Relaxed structures from a DFT study of the gas-phase oxidative addition Ru(CH3)Cp(CO) + HBr → RuH(CH3)CpBr(CO)

They can include metastable forms and fragments. Learned potentials proposed many of the starting structures.

A free molecule (1 Br, 7 C, 9 H, 1 O and 1 Ru atoms, singlet), relaxed in ωB97X-D3(BJ):
19
pbc="F F F"
Ru 0.492 0.354 -0.036
Br 2.149 0.663 1.81
C -0.711 1.446 1.371
H -1.723 1.597 0.966
H -0.749 0.846 2.288
H -0.264 2.415 1.62
C 0.925 -1.675 -0.834
H 1.927 -2.005 -1.102
C 0.005 -0.976 -1.683
H 0.173 -0.703 -2.724
C -1.186 -0.724 -0.924
H -2.087 -0.229 -1.286
C -0.999 -1.293 0.378
H -1.713 -1.258 1.199
C 0.296 -1.867 0.431
H 0.76 -2.315 1.309
C 0.424 2.036 -0.818
O 0.372 3.065 -1.312
H 1.91 0.624 -0.654

The reactants' complex (1 Br, 7 C, 9 H, 1 O and 1 Ru atoms, singlet), relaxed in ωB97X-D3(BJ):
19
pbc="F F F"
Ru -0.032 -0.487 -0.139
C 2.015 -0.076 -0.469
H 2.6 -0.95 -0.807
H 2.162 0.713 -1.225
H 2.471 0.284 0.472
C -0.302 1.644 0.458
H 0.537 2.338 0.502
C -0.769 0.839 1.521
H -0.377 0.83 2.538
C -1.871 0.041 1.03
H -2.468 -0.656 1.617
C -2.064 0.362 -0.334
H -2.825 -0.058 -0.991
C -1.06 1.329 -0.716
H -0.963 1.806 -1.69
C -0.004 -1.446 -1.72
O -0.011 -2 -2.73
Br 0.787 -2.412 1.253
H 2.174 -2.101 1.431
